compound; symmetry; functional; result
LaBeTiN3; P2_1/m, no. 11; r²SCAN; "electron effective mass along b 0.66 m_e; electron effective mass in a direction tilted 8 degrees from the a axis 1.1 m_e; electron effective mass at 8° from the normal to the ab plane 3.6 m_e"
LiCl·H2O; Cmcm, no. 63; r²SCAN; "electron effective mass along b 0.44 m_e; conduction-band effective mass along c 0.47 m_e; electron effective mass along a 0.55 m_e"